Computed values

H-covered Si(001)-2×1, calculated in a cell of four dimers, reaction H* + H* → H2(g) (recombinative desorption) at the two atoms of one dimer (Si-H and Si-H), surface supercell of 1.18 nm²
functional: rev-vdW-DF2//r²SCAN+rVV10
remark: r2SCAN+rVV10 missed its lab check on barriers
activation barrier: 2.52 eV
energy barrier of the reverse surface reaction, from adsorbed products: 0.61 eV

α-quartz SiO2(0001) with 9.7 geminal silanols per nm², reaction O-H* + HfCl4 → O-HfCl3* + HCl (first ligand exchange), surface supercell of 1.44 nm²
functional: rev-vdW-DF2//r²SCAN+rVV10
remark: r2SCAN+rVV10 missed its lab check on barriers; a higher saddle may lie on the way
barrier height referenced to the adsorbed state: 0.63 eV
transition-state energy relative to the separated reactants: -0.20 eV
energy barrier of the reverse surface reaction, from adsorbed products: 0.28 eV
ΔE‡_overall, largest rise from any state to a subsequent one, desorption step included: 0.66 eV

amorphous Al2O3 with 7.2 OH per nm², reaction O-H* + Si3H8 → O-SiH(SiH3)2* + H2, 1.11 nm² cell
functional: HSE06-D3(BJ)//r²SCAN+rVV10
remark: r2SCAN+rVV10 missed its lab check on barriers; a higher saddle may lie on the way; includes a surface proton's move; one patch of a glass that a learned potential made; other bonds change too; the slab has a lower form
surface reaction barrier starting from the adsorbed state: 1.00 eV

amorphous HfO2 surface with an OH density of 6.7 nm⁻², reaction O-H* + RuCpEt(CO)2 → O-Ru(C5H5)(CO)2* + C2H6 (RuCpEt(CO)2 = dicarbonyl(cyclopentadienyl)(ethyl)ruthenium), supercell area of 1.19 nm²
functional: rev-vdW-DF2//r²SCAN+rVV10
remark: r2SCAN+rVV10 missed its lab check on barriers; one patch of a glass that a learned potential made
surface reaction barrier starting from the adsorbed state: 1.66 eV
transition-state energy relative to the separated reactants: 0.80 eV

hydrogen-passivated silicon (001) surface with 2×1 periodicity, reaction Si2H6(g) + H* → SiH3* + SiH4(g) (exchange with a surface group; the molecule's Si atom gives one of its own H atoms to the leaving group, and takes the surface's) at a surface Ge atom next to Si, surface supercell of 2.36 nm²
functional: ωB97M-V//r²SCAN+rVV10 with a CCSD(T) cluster correction
remark: not checked against measurements; a higher saddle may lie on the way
barrier height referenced to the adsorbed state: 2.09 eV
transition-state energy relative to the separated reactants: 1.60 eV
E_a,rev (from an intermediate): 2.37 eV
ΔE‡_overall, largest rise from any state to a subsequent one, desorption step included: 2.09 eV

β-Si3N4(0001) with 6.0 NH2 and 6.0 NH per nm², etch step (*N)2(*NH)Si(OCH3) + HF(g) + H2O(g) → (*N)2(*NH)SiF + CH3OH(g) + H2O(g) (HF replacing OCH3, with H2O as the proton's relay), 1.50 nm² cell
functional: r²SCAN+rVV10
remark: this method missed its lab check on barriers; a lower path may exist
E_act (adsorbed reactants → TS): 1.65 eV
transition-state energy relative to the separated reactants: 0.30 eV
backward activation energy E_a,b (adsorbed products as reference): 1.78 eV